Computed values

Within HISS, interstitial oxygen in amorphous InGaZnO4 (peroxo site, q = 0 geometry: d(O–Ga) = 1.94 Å, d(O–In) = 2.21 Å, d(O′–In) = 2.10 Å, d(O′–Zn) = 2.17 Å) (remark: a learned potential made the glass; not checked against measurements, and a related check on crystals missed; one site in one model) is found to have an Ec − ε(0/2-) of 1.71 eV and an ε(0/2-) − Ev of 1.56 eV. Within r2SCAN+rVV10 with spin–orbit coupling, B-site C substitutional in a freestanding hexagonal BN sheet (remark: the conduction band edge is a weakly bound state; such values missed their lab check) is found to have an Ec − ε(+/0) of 2.73 eV. Within DD-PBE0, the N_O defect in a-In-Ga-Zn-O with a cation ratio of In:Ga:Zn = 2:1:3 (at the oxygen site bound to zinc at 1.98 and 2.02 Å and to indium at 2.07 and 2.23 Å prior to defect formation) (remark: a learned potential made the glass; not checked against measurements, and a related check on crystals missed; a single hole may be bound too weakly; one site in one model) is found to have an Ec − ε(+/0) of 1.28 eV, an Ec − ε(0/-) of 1.32 eV, an ε(+/0) − Ev of 1.78 eV and an ε(0/-) − Ev of 1.74 eV. Within DD-PBE0, the N-for-O substitution in amorphous In-Zn oxide with 5 In to every 1 Zn (on O site, pre-defect bond distances to Zn/In/In = 1.90/2.09/2.22 Å) (remark: a learned potential made the glass; not checked against measurements, and a related check on crystals missed; one site in one model) is found to have an Ec − ε(+/-) of 0.01 eV and an ε(+/-) − Ev of 2.65 eV. oxygen interstitial defect in a-Ga-Zn-O, Ga/Zn = 1/2 (site of a peroxide dumbbell at defect charge 0, one O lying 1.90 Å from Ga and 2.08 Å from Zn, its partner 1.92 and 1.98 Å from two Zn atoms) was studied in HSE06 hybrid DFT (remark: a learned potential made the glass; not checked against measurements, and a related check on crystals missed; a single hole may be bound too weakly; one site in one model; a lower form of another sort isn't counted), where its Ec − ε(0/-) equals 0.49 eV, its Ec − ε(-/2-) equals 1.61 eV, its ε(0/-) − Ev equals 2.06 eV and its ε(-/2-) − Ev equals 0.95 eV. the Cl-for-O substitution in amorphous In-Ga oxide with 3 In to every 1 Ga (site: O, original bonds: O–Ga 1.81 Å, O–Ga 1.99 Å, O–In 2.10 Å) was studied in HSE06 hybrid DFT (remark: a learned potential made the glass; not checked against measurements; one site in one model; the ion has left its site, so it's more like an interstitial near a neutral vacancy), where its Ec − ε(+/-) equals -0.48 eV. interstitial O in amorphous In-Zn oxide (In:Zn = 1:3) (at a site where it rests at charge 0 as a peroxide ion, with O bonded to Zn at 2.12 Å, In at 2.16 Å, and O bonded to Zn at 1.99 Å, Zn at 2.04 Å, Zn at 2.13 Å) was studied in HSE06 (relaxed in HSE06) (remark: a learned potential made the glass; not checked against measurements, and a related check on crystals missed; one site in one model), where its Ec − ε(0/-) equals 0.43 eV, its Ec − ε(-/2-) equals 0.91 eV, its ε(0/2-) − Ev equals 1.44 eV, its ε(0/-) − Ev equals 1.68 eV and its ε(-/2-) − Ev equals 1.20 eV. O interstitial in 2:1:1 (In:Ga:Zn) amorphous In-Ga-Zn oxide (at a site where it rests at charge 0 as a peroxide ion, with O bonded to Ga at 1.87 Å, In at 2.22 Å, and O bonded to Zn at 2.12 Å, In at 2.13 Å, In at 2.50 Å) was studied in DD-PBE0 (remark: a learned potential made the glass; not checked against measurements, and a related check on crystals missed; one site in one model; includes a lasting rearrangement of the glass), where its Ec − ε(0/2-) equals 1.37 eV and its ε(0/2-) − Ev equals 1.94 eV. Within HSE06 (relaxed in HSE06), oxygen interstitial defect in a-In-Ga-O, In/Ga = 1/5 (at a site where it rests at charge 0 as a peroxide ion, with O bonded to Ga at 1.88 Å, Ga at 1.96 Å, and O bonded to Ga at 1.87 Å) (remark: a learned potential made the glass; not checked against measurements, and a related check on crystals missed; one site in one model) is found to have an Ec − ε(0/-) of 0.81 eV, an Ec − ε(-/2-) of 1.60 eV, an ε(0/2-) − Ev of 1.64 eV, an ε(0/-) − Ev of 2.03 eV and an ε(-/2-) − Ev of 1.24 eV. the N_O defect in a-In-Ga-Zn-O with a cation ratio of In:Ga:Zn = 1:2:1 (site: O, original bonds: O–Ga 1.82 Å, O–Ga 1.87 Å, O–In 2.08 Å) was studied in HISS (remark: a learned potential made the glass; not checked against measurements, and a related check on crystals missed; a single hole may be bound too weakly; one site in one model), where its Ec − ε(+/0) equals 2.40 eV, its Ec − ε(0/-) equals 0.83 eV, its ε(+/0) − Ev equals 1.28 eV and its ε(0/-) − Ev equals 2.86 eV. Within DD-PBE0, interstitial O2 in amorphous Ga-Zn-O (Ga:Zn = 1:5) (at a site next to a void, relaxing in charge state 0 to triplet O2 with one O–Zn bond of 2.49 Å and the other O not bonded to any metal) (remark: a learned potential made the glass; not checked against measurements, and a related check on crystals missed; one site in one model) is found to have an Ec − ε(0/2-) of 0.98 eV, an Ec − ε(0/-) of 1.02 eV and an Ec − ε(-/2-) of 0.93 eV. Within r2SCAN meta-GGA, interstitial O in amorphous In-Zn oxide (In:Zn = 2:1) (at a site where it rests at charge 0 as a peroxide ion, with O bonded to In at 2.20 Å, In at 2.26 Å, and O bonded to In at 2.18 Å, In at 2.26 Å, In at 2.31 Å) (remark: a learned potential made the glass; not checked against measurements, and a related check on crystals missed; the RPA puts such levels lower in energy; one site in one model) is found to have an Ec − ε(0/2-) of 0.29 eV. O interstitial in 1:4:1 (In:Ga:Zn) amorphous In-Ga-Zn oxide (at a site where it rests at charge 0 as a peroxide ion, with O bonded to Ga at 1.89 Å, In at 2.11 Å, and O bonded to Ga at 1.94 Å, Zn at 2.10 Å) was studied in DD-PBE0 (remark: a learned potential made the glass; not checked against measurements, and a related check on crystals missed; a single hole may be bound too weakly; one site in one model), where its Ec − ε(0/-) equals 1.67 eV, its Ec − ε(-/2-) equals 1.92 eV, its ε(0/-) − Ev equals 2.46 eV and its ε(-/2-) − Ev equals 2.21 eV. Within HISS, the N_O defect in a-In-Ga-Zn-O with a cation ratio of In:Ga:Zn = 2:3:1 (site: O, original bonds: O–Ga 1.85 Å, O–Ga 2.02 Å, O–In 2.09 Å) (remark: a learned potential made the glass; not checked against measurements, and a related check on crystals missed; one site in one model; includes a lasting rearrangement of the glass) is found to have an Ec − ε(+/-) of 0.87 eV and an ε(+/-) − Ev of 2.76 eV. Within HSE06 (relaxed in HSE06), interstitial O in amorphous In-Ga-Zn oxide (In:Ga:Zn = 3:1:1) (mean over sites) (remark: a learned potential made the glass; not checked against measurements, and a related check on crystals missed; the RPA puts such levels lower in energy) is found to have an Ec − ε(0/2-) of 0.64 eV. Within HISS, interstitial O in amorphous In-Ga-Zn oxide (In:Ga:Zn = 3:2:1) (at a site where it rests at charge 0 as a peroxide ion, with O bonded to In at 2.13 Å, In at 2.27 Å, and O bonded to In at 2.23 Å, In at 2.25 Å, In at 2.34 Å) (remark: a learned potential made the glass; not checked against measurements, and a related check on crystals missed; one site in one model) is found to have an Ec − ε(0/2-) of 1.44 eV and an ε(0/2-) − Ev of 1.96 eV. the F_O defect in a-In-Ga-Zn-O with a cation ratio of In:Ga:Zn = 4:1:1 (on O site, pre-defect bond distances to Ga/In/In = 1.82/2.11/2.17 Å) was studied in r2SCAN meta-GGA (remark: a learned potential made the glass; not checked against measurements; one site in one model; in a larger cell the conduction band may take its electrons), where its Ec − ε(+/-) equals -1.62 eV. Within r2SCAN meta-GGA, the F-for-O substitution in amorphous In-Ga oxide with 1 In to every 1 Ga (at the position of a host O atom formerly bound to Ga (1.85 Å), Ga (1.88 Å) and Ga (2.04 Å)) (remark: a learned potential made the glass; not checked against measurements; one site in one model; includes a lasting rearrangement of the glass; in a larger cell the conduction band may take its electrons) is found to have an Ec − ε(+/-) of -1.57 eV. Within HSE06 hybrid DFT, the F_O defect in a-In-Ga-Zn-O with a cation ratio of In:Ga:Zn = 5:1:6 (O site with Zn–O bonds of 2.02 and 2.24 Å and In–O bonds of 2.14 and 2.36 Å before substitution) (remark: a learned potential made the glass; not checked against measurements; one site in one model; the ion has left its site, so it's more like an interstitial near a neutral vacancy) is found to have an Ec − ε(+/-) of -0.81 eV. Within r2SCAN meta-GGA, F on O's site in amorphous Ga-Zn oxide (Ga:Zn = 2:1) (at an O site originally bonded to Ga at 1.85 Å, Ga at 2.03 Å, Zn at 2.12 Å, Zn at 2.15 Å) (remark: a learned potential made the glass; not checked against measurements; one site in one model; includes a lasting rearrangement of the glass) is found to have an Ec − ε(+/-) of -0.75 eV. oxygen interstitial defect in a-In-Zn-O, In/Zn = 1/1 (peroxo site, q = 0 geometry: d(O–Zn) = 1.96 Å, d(O–In) = 2.13 Å, d(O′–Zn) = 1.92 Å, d(O′–In) = 2.35 Å) was studied in r2SCAN meta-GGA (remark: a learned potential made the glass; not checked against measurements, and a related check on crystals missed; a single hole may be bound too weakly; one site in one model; a lower form of another sort isn't counted), where its Ec − ε(0/-) equals 0.46 eV, its Ec − ε(-/2-) equals 0.77 eV, its ε(0/-) − Ev equals 0.33 eV and its ε(-/2-) − Ev equals 0.02 eV. the N-for-O substitution in amorphous In-Ga oxide with 1 In to every 2 Ga (avg. of 4 sites, 2 In + 1 Ga around the substituted O position) was studied in HSE06 hybrid DFT (remark: a learned potential made the glass; not checked against measurements, and a related check on crystals missed; the RPA puts such levels lower in energy), where its Ec − ε(+/-) equals 1.07 eV. Within DD-PBE0, the F_O defect in a-In-Ga-Zn-O with a cation ratio of In:Ga:Zn = 1:1:4 (site: O, original bonds: O–Ga 1.85 Å, O–Ga 1.85 Å, O–Zn 1.92 Å) (remark: a learned potential made the glass; not checked against measurements; one site in one model; the ion has left its site, so it's more like an interstitial near a neutral vacancy; includes a lasting rearrangement of the glass) is found to have an Ec − ε(+/-) of -0.14 eV. the N-for-O substitution in amorphous In-Ga oxide with 2 In to every 1 Ga (at the oxygen site bound to gallium at 1.87 and 1.89 Å and to indium at 2.41 and 2.47 Å prior to defect formation) was studied in DD-PBE0 (remark: a learned potential made the glass; not checked against measurements, and a related check on crystals missed; a single hole may be bound too weakly; one site in one model; a lower form of another sort isn't counted), where its Ec − ε(+/0) equals 1.41 eV, its Ec − ε(0/-) equals 1.88 eV, its ε(+/0) − Ev equals 1.76 eV and its ε(0/-) − Ev equals 1.29 eV. Within HSE06 (relaxed in HSE06), O vacancy in amorphous In–Ga–Zn–O with a cation ratio In:Ga:Zn of 2:1:2 (realization no. 4 of the 161-atom cell) (remark: a learned potential made the glass; not checked against measurements; the RPA puts such levels lower in energy; corrected for the glass's own relaxation) is found to have a trap depth below EC of the (+2/0) level, with the energetically preferred site taken for each charge of -0.21 eV.